Simulation summary

[PBE0-D3(BJ)//ωB97X-D3(BJ)] gaseous Ge(SiCl3)Cl3, name: trichloro(trichlorosilyl)germane: first vertical ionization energy = 10.42 eV
[r²SCAN-D4//ωB97X-D3(BJ)] gaseous Ga(NHMe)3, name: tris(methylamido)gallium (remark: this method's mean absolute error is over its lab check's limit): first vertical ionization energy = 7.46 eV
[ωB97M-V//ωB97X-D3(BJ)] gaseous AlH2(OH), name: dihydrido(hydroxo)aluminium (remark: not checked against measurements): first vertical ionization energy = 11.12 eV, IE_ad = 10.41 eV
[CCSD(T)//ωB97X-D3(BJ)] gaseous Ru(dmpd), name: (2,4-dimethylpentadienyl)ruthenium (remark: not checked against measurements): first vertical ionization energy = 5.68 eV, IE_ad = 5.54 eV, EA (vertical) = 0.53 eV, adiabatic electron affinity (EA_a) = 0.66 eV, vertical detachment energy (VDE) of the anion = 0.71 eV
[ωB97M-V//ωB97X-D3(BJ)] gaseous IrCl4, name: iridium tetrachloride (remark: not checked against measurements): first vertical ionization energy = 11.04 eV, IE_ad = 9.42 eV, EA (vertical) = 4.65 eV, adiabatic electron affinity (EA_a) = 4.83 eV, vertical detachment energy (VDE) of the anion = 4.93 eV
[r²SCAN-D4//ωB97X-D3(BJ)] gaseous (CF3)2CHOH, name: hexafluoroisopropanol (remark: this method's mean absolute error is over its lab check's limit): first vertical ionization energy = 11.55 eV
[CCSD(T)//ωB97X-D3(BJ)] gaseous GaH3(OH2), name: aquatrihydridogallium (remark: not checked against measurements): first vertical ionization energy = 10.42 eV, IE_ad = 9.27 eV, electron affinity (adiabatic, anion in loosely held pieces) = 0.22 eV, vertical photodetachment energy of the anion (loosely associated fragments) = 1.37 eV
[r²SCAN-D4//ωB97X-D3(BJ)] gaseous GeH2I2, name: diiodogermane (remark: this method's mean absolute error is over its lab check's limit): first vertical ionization energy = 9.13 eV
[B2GP-PLYP-D3(BJ)//ωB97X-D3(BJ)] gaseous LaMe2, name: dimethyllanthanum (remark: not checked against measurements): first vertical ionization energy = 5.34 eV, IE_ad = 5.23 eV, EA (vertical) = 0.76 eV, adiabatic electron affinity (EA_a) = 0.81 eV, vertical detachment energy (VDE) of the anion = 0.81 eV
[B2GP-PLYP-D3(BJ)//ωB97X-D3(BJ)] gaseous IrH(CO), name: carbonylhydridoiridium (remark: not checked against measurements): first vertical ionization energy = 8.50 eV, IE_ad = 8.46 eV, EA (vertical) = 1.06 eV, vertical detachment energy (VDE) of the anion = 2.87 eV
[PBE0-D3(BJ)//ωB97X-D3(BJ)] gaseous RuI(CO)4, name: tetracarbonyliodoruthenium (remark: not checked against measurements): first vertical ionization energy = 7.73 eV, IE_ad = 7.53 eV, adiabatic electron affinity (EA_a) = 2.80 eV
[PBE0-D3(BJ)//ωB97X-D3(BJ)] gaseous IrCp(N2), name: (cyclopentadienyl)(dinitrogen)iridium (remark: not checked against measurements): first vertical ionization energy = 6.85 eV, IE_ad = 6.70 eV, EA (vertical) = 0.96 eV, adiabatic electron affinity (EA_a) = 1.25 eV, vertical detachment energy (VDE) of the anion = 1.32 eV